{"compound": "Y2Se2Te", "space_group": "Immm", "method": "LDA", "v_t (polycrystal) [km s⁻¹]": 2.248, "θ_D^el [K]": 240.4}